| compound | symmetry | functional | remark | energy of mixing from LaCl3 and YCl3 in the P63/m structure [meV/atom] |
|---|---|---|---|---|
| LaYCl6 | P-6 | PET-OMat-S+D3(BJ) (machine-learned potential) | doubtful: the cell and its end members may not have kept one structure | 10.50 |